Relaxed structures from a DFT study of CH3CH2I adsorbed on Ru(0001) precovered with 2.9 PF3 per nm²

They can include metastable forms and reference structures, such as a clean host or a free molecule. Learned potentials proposed many of the starting structures, and made any amorphous part.

A slab (C2F9H5IP3Ru64), relaxed in rev-vdW-DF2 with the first 32 atoms held:
84
Lattice="10.8425 0 0 -5.4212 9.3898 0 0 0 25" pbc="T T F"
Ru 0 1.565 6
Ru 2.711 1.565 6
Ru 5.421 1.565 6
Ru 8.132 1.565 6
Ru -1.355 3.912 6
Ru 1.355 3.912 6
Ru 4.066 3.912 6
Ru 6.777 3.912 6
Ru -2.711 6.26 6
Ru 0 6.26 6
Ru 2.711 6.26 6
Ru 5.421 6.26 6
Ru -4.066 8.607 6
Ru -1.355 8.607 6
Ru 1.355 8.607 6
Ru 4.066 8.607 6
Ru 1.355 0.783 8.138
Ru 4.066 0.783 8.138
Ru 6.777 0.783 8.138
Ru 9.487 0.783 8.138
Ru 0 3.13 8.138
Ru 2.711 3.13 8.138
Ru 5.421 3.13 8.138
Ru 8.132 3.13 8.138
Ru -1.355 5.477 8.138
Ru 1.355 5.477 8.138
Ru 4.066 5.477 8.138
Ru 6.777 5.477 8.138
Ru -2.711 7.825 8.138
Ru 0 7.825 8.138
Ru 2.711 7.825 8.138
Ru 5.421 7.825 8.138
Ru 0.01 1.557 10.279
Ru 2.723 1.557 10.252
Ru 5.432 1.555 10.27
Ru 8.129 1.556 10.257
Ru -1.347 3.912 10.279
Ru 1.366 3.917 10.283
Ru 4.068 3.916 10.261
Ru 6.792 3.909 10.269
Ru -2.701 6.248 10.263
Ru 2.722 6.248 10.264
Ru 0.01 6.261 10.257
Ru 5.428 6.256 10.255
Ru -4.07 8.606 10.258
Ru -1.341 8.605 10.267
Ru 1.357 8.608 10.267
Ru 4.078 8.601 10.275
Ru 1.393 0.772 12.32
Ru 4.072 0.777 12.323
Ru 6.767 0.775 12.326
Ru 2.712 3.127 12.316
Ru 8.115 3.149 12.315
Ru -1.345 5.473 12.326
Ru 1.349 5.474 12.327
Ru 4.074 5.477 12.323
Ru 6.783 5.474 12.324
Ru 0.007 7.826 12.326
Ru 5.437 7.8 12.322
Ru 9.502 0.788 12.361
Ru 0.014 3.137 12.352
Ru 5.415 3.127 12.446
Ru -2.707 7.822 12.443
Ru 2.709 7.805 12.44
P 5.17 3.114 14.625
P 2.731 7.731 14.633
P -2.633 7.853 14.634
I -0.398 1.863 14.699
H 8.241 3.398 14.976
F 3.723 3.08 15.294
F 1.972 6.576 15.42
F 4.109 7.606 15.421
F -1.243 7.716 15.401
F 5.787 1.936 15.5
F 5.739 4.303 15.516
F -3.411 6.758 15.486
F 2.157 8.939 15.495
F -3.152 9.111 15.462
H -0.714 4.954 15.6
C 8.939 3.154 15.791
C -1.201 4.345 16.378
H 8.485 2.459 16.508
H -1.949 4.986 16.877
H -0.448 4.06 17.126

A slab (C2F9H5IP3Ru64), relaxed in rev-vdW-DF2 with the first 32 atoms held:
84
Lattice="10.8425 0 0 -5.4212 9.3898 0 0 0 25" pbc="T T F"
Ru 0 1.565 6
Ru 2.711 1.565 6
Ru 5.421 1.565 6
Ru 8.132 1.565 6
Ru -1.355 3.912 6
Ru 1.355 3.912 6
Ru 4.066 3.912 6
Ru 6.777 3.912 6
Ru -2.711 6.26 6
Ru 0 6.26 6
Ru 2.711 6.26 6
Ru 5.421 6.26 6
Ru -4.066 8.607 6
Ru -1.355 8.607 6
Ru 1.355 8.607 6
Ru 4.066 8.607 6
Ru 1.355 0.783 8.138
Ru 4.066 0.783 8.138
Ru 6.777 0.783 8.138
Ru 9.487 0.783 8.138
Ru 0 3.13 8.138
Ru 2.711 3.13 8.138
Ru 5.421 3.13 8.138
Ru 8.132 3.13 8.138
Ru -1.355 5.477 8.138
Ru 1.355 5.477 8.138
Ru 4.066 5.477 8.138
Ru 6.777 5.477 8.138
Ru -2.711 7.825 8.138
Ru 0 7.825 8.138
Ru 2.711 7.825 8.138
Ru 5.421 7.825 8.138
Ru 0.012 1.562 10.269
Ru 2.709 1.562 10.268
Ru 5.437 1.56 10.263
Ru 8.128 1.562 10.262
Ru -1.345 3.904 10.257
Ru 1.36 3.902 10.266
Ru 4.066 3.905 10.253
Ru 6.786 3.902 10.283
Ru -2.702 6.253 10.281
Ru -0.003 6.26 10.261
Ru 2.724 6.262 10.26
Ru 5.421 6.256 10.277
Ru -4.059 8.614 10.257
Ru -1.352 8.596 10.269
Ru 1.362 8.604 10.255
Ru 4.068 8.6 10.274
Ru 1.359 0.795 12.325
Ru 6.779 0.776 12.324
Ru 0.003 3.122 12.326
Ru 2.707 3.127 12.322
Ru 5.427 3.13 12.316
Ru 8.137 3.137 12.325
Ru 4.042 5.448 12.32
Ru -1.36 5.47 12.326
Ru -2.679 7.831 12.315
Ru 0 7.822 12.324
Ru 2.689 7.823 12.322
Ru 4.072 0.791 12.445
Ru 9.476 0.792 12.44
Ru 1.355 5.477 12.444
Ru 6.782 5.463 12.352
Ru 5.423 7.81 12.36
P 9.396 0.803 14.632
P 4.184 1.026 14.623
P 1.336 5.397 14.635
I 5.883 6.458 14.698
H -2.545 7.63 14.946
F 4.903 2.29 15.278
F 8.776 2.034 15.426
F 0.505 4.274 15.4
F 3.179 9.057 15.416
F -0.112 0.694 15.494
F 2.858 1.113 15.498
F 2.682 5.198 15.464
F 0.795 6.626 15.487
F -0.511 9.324 15.524
H -2.123 5.253 15.689
C -3.108 7.18 15.779
C -2.418 6.014 16.428
H -3.498 7.95 16.456
H -1.496 6.377 16.913
H -3.04 5.537 17.198

A slab (C2F9H5IP3Ru64), relaxed in rev-vdW-DF2 with the first 32 atoms held:
84
Lattice="10.8425 0 0 -5.4212 9.3898 0 0 0 25" pbc="T T F"
Ru 0 1.565 6
Ru 2.711 1.565 6
Ru 5.421 1.565 6
Ru 8.132 1.565 6
Ru -1.355 3.912 6
Ru 1.355 3.912 6
Ru 4.066 3.912 6
Ru 6.777 3.912 6
Ru -2.711 6.26 6
Ru 0 6.26 6
Ru 2.711 6.26 6
Ru 5.421 6.26 6
Ru -4.066 8.607 6
Ru -1.355 8.607 6
Ru 1.355 8.607 6
Ru 4.066 8.607 6
Ru 1.355 0.783 8.138
Ru 4.066 0.783 8.138
Ru 6.777 0.783 8.138
Ru 9.487 0.783 8.138
Ru 0 3.13 8.138
Ru 2.711 3.13 8.138
Ru 5.421 3.13 8.138
Ru 8.132 3.13 8.138
Ru -1.355 5.477 8.138
Ru 1.355 5.477 8.138
Ru 4.066 5.477 8.138
Ru 6.777 5.477 8.138
Ru -2.711 7.825 8.138
Ru 0 7.825 8.138
Ru 2.711 7.825 8.138
Ru 5.421 7.825 8.138
Ru 5.433 1.548 10.251
Ru 0.012 1.553 10.254
Ru 2.724 1.566 10.276
Ru 8.129 1.56 10.284
Ru -1.354 3.912 10.274
Ru 1.359 3.909 10.279
Ru 4.064 3.913 10.262
Ru 6.778 3.916 10.278
Ru 0.002 6.248 10.255
Ru 5.428 6.239 10.254
Ru -2.706 6.263 10.265
Ru 2.719 6.268 10.268
Ru -4.055 8.602 10.258
Ru -1.36 8.606 10.271
Ru 1.368 8.608 10.269
Ru 4.067 8.601 10.272
Ru 1.384 0.794 12.319
Ru 4.049 0.776 12.323
Ru 6.763 0.763 12.331
Ru 0.039 3.148 12.305
Ru 2.683 3.118 12.32
Ru -1.366 5.475 12.323
Ru 1.37 5.469 12.318
Ru 4.037 5.478 12.319
Ru 6.809 5.489 12.329
Ru -2.716 7.821 12.323
Ru 2.703 7.812 12.325
Ru 9.492 0.779 12.351
Ru 8.131 3.141 12.354
Ru 0 7.816 12.45
Ru 5.427 7.797 12.439
Ru 5.396 3.131 12.457
P 5.004 3.188 14.619
P 5.441 7.701 14.627
P 0.001 7.803 14.642
I 8.852 1.96 14.704
H -0.242 4.021 14.942
F 3.923 4.186 15.242
H 1.309 2.046 15.309
F 4.488 1.891 15.388
F 0.455 6.504 15.449
F 6.097 6.472 15.392
F 4.077 7.713 15.449
F -1.34 8.05 15.459
F -4.679 8.833 15.484
F 0.901 8.828 15.462
C -0.426 3.273 15.726
F 6.152 3.549 15.66
C 0.788 2.51 16.162
H -1.034 3.696 16.536
H 1.494 3.227 16.618
H 0.561 1.735 16.906

A slab (C2F9H5IP3Ru64), relaxed in rev-vdW-DF2 with the first 32 atoms held:
84
Lattice="10.8425 0 0 -5.4212 9.3898 0 0 0 25" pbc="T T F"
Ru 0 1.565 6
Ru 2.711 1.565 6
Ru 5.421 1.565 6
Ru 8.132 1.565 6
Ru -1.355 3.912 6
Ru 1.355 3.912 6
Ru 4.066 3.912 6
Ru 6.777 3.912 6
Ru -2.711 6.26 6
Ru 0 6.26 6
Ru 2.711 6.26 6
Ru 5.421 6.26 6
Ru -4.066 8.607 6
Ru -1.355 8.607 6
Ru 1.355 8.607 6
Ru 4.066 8.607 6
Ru 1.355 0.783 8.138
Ru 4.066 0.783 8.138
Ru 6.777 0.783 8.138
Ru 9.487 0.783 8.138
Ru 0 3.13 8.138
Ru 2.711 3.13 8.138
Ru 5.421 3.13 8.138
Ru 8.132 3.13 8.138
Ru -1.355 5.477 8.138
Ru 1.355 5.477 8.138
Ru 4.066 5.477 8.138
Ru 6.777 5.477 8.138
Ru -2.711 7.825 8.138
Ru 0 7.825 8.138
Ru 2.711 7.825 8.138
Ru 5.421 7.825 8.138
Ru 0.016 1.562 10.264
Ru 2.708 1.562 10.26
Ru 5.435 1.56 10.271
Ru 8.132 1.564 10.267
Ru -1.351 3.904 10.257
Ru 1.357 3.901 10.283
Ru 4.079 3.906 10.252
Ru 6.786 3.902 10.267
Ru -2.695 6.257 10.263
Ru 0.004 6.253 10.279
Ru 2.722 6.255 10.279
Ru 5.42 6.264 10.258
Ru -4.059 8.603 10.255
Ru -1.345 8.596 10.269
Ru 1.362 8.614 10.257
Ru 4.077 8.6 10.275
Ru 1.359 0.775 12.323
Ru 6.778 0.795 12.326
Ru 0 3.137 12.327
Ru 2.714 3.13 12.315
Ru 5.43 3.127 12.322
Ru 8.134 3.123 12.326
Ru 4.094 5.45 12.32
Ru -1.346 5.471 12.326
Ru -2.705 7.821 12.325
Ru -0.024 7.83 12.315
Ru 5.451 7.825 12.322
Ru 4.065 0.79 12.446
Ru 9.503 0.794 12.44
Ru 1.356 5.462 12.353
Ru 6.78 5.476 12.444
Ru 2.714 7.809 12.36
P 9.575 0.814 14.633
P 3.947 1.016 14.624
P 6.786 5.395 14.634
I 2.261 6.457 14.698
H -0.144 7.644 14.943
F 3.228 2.276 15.287
F -0.654 2.051 15.421
F 7.625 4.281 15.404
F 4.954 9.075 15.423
F 8.24 0.701 15.493
F 5.273 1.099 15.5
F 5.439 5.181 15.457
F -3.532 6.63 15.488
F -2.201 9.308 15.518
H -0.603 5.254 15.604
C 0.4 7.164 15.772
C -0.311 5.986 16.373
H 0.784 7.911 16.477
H -1.236 6.341 16.858
H 0.296 5.475 17.134

A slab (C2F9H5IP3Ru64), relaxed in rev-vdW-DF2 with the first 32 atoms held:
84
Lattice="10.8425 0 0 -5.4212 9.3898 0 0 0 25" pbc="T T F"
Ru 0 1.565 6
Ru 2.711 1.565 6
Ru 5.421 1.565 6
Ru 8.132 1.565 6
Ru -1.355 3.912 6
Ru 1.355 3.912 6
Ru 4.066 3.912 6
Ru 6.777 3.912 6
Ru -2.711 6.26 6
Ru 0 6.26 6
Ru 2.711 6.26 6
Ru 5.421 6.26 6
Ru -4.066 8.607 6
Ru -1.355 8.607 6
Ru 1.355 8.607 6
Ru 4.066 8.607 6
Ru 1.355 0.783 8.138
Ru 4.066 0.783 8.138
Ru 6.777 0.783 8.138
Ru 9.487 0.783 8.138
Ru 0 3.13 8.138
Ru 2.711 3.13 8.138
Ru 5.421 3.13 8.138
Ru 8.132 3.13 8.138
Ru -1.355 5.477 8.138
Ru 1.355 5.477 8.138
Ru 4.066 5.477 8.138
Ru 6.777 5.477 8.138
Ru -2.711 7.825 8.138
Ru 0 7.825 8.138
Ru 2.711 7.825 8.138
Ru 5.421 7.825 8.138
Ru 5.411 1.569 10.249
Ru 0.012 1.556 10.278
Ru 2.717 1.555 10.273
Ru 8.147 1.565 10.258
Ru -1.351 3.908 10.275
Ru 1.355 3.913 10.258
Ru 4.075 3.911 10.27
Ru 6.784 3.905 10.267
Ru -2.721 6.274 10.258
Ru 0.006 6.26 10.284
Ru 2.719 6.256 10.274
Ru 5.426 6.251 10.262
Ru -4.053 8.608 10.264
Ru -1.343 8.608 10.278
Ru 1.365 8.596 10.264
Ru 4.058 8.614 10.251
Ru 1.369 0.77 12.328
Ru 4.062 0.755 12.33
Ru 9.501 0.786 12.318
Ru 8.103 3.114 12.318
Ru 5.441 3.154 12.319
Ru -1.379 5.493 12.342
Ru 1.39 5.513 12.321
Ru 4.07 5.475 12.327
Ru 6.762 5.46 12.312
Ru -2.689 7.85 12.325
Ru 0 7.821 12.327
Ru 2.7 7.804 12.323
Ru 6.782 0.781 12.444
Ru -0.016 3.119 12.36
Ru 5.421 7.826 12.444
Ru 2.721 3.126 12.454
P 6.97 0.874 14.623
P 2.99 2.945 14.621
P 5.5 7.766 14.634
I -1.097 4.217 14.675
F 3.652 1.635 15.249
F 8.405 0.767 15.315
H 0.886 6.002 15.273
F 6.497 2.15 15.445
F 3.864 3.999 15.429
F 6.5 6.77 15.377
F 4.216 7.385 15.487
F -4.943 9.059 15.466
F 1.752 2.964 15.629
H -1.247 7.313 15.647
F 0.84 9.183 15.551
C 0.113 5.659 15.975
C -0.821 6.724 16.473
H 0.527 4.99 16.738
H -1.643 6.308 17.074
H -0.255 7.421 17.114
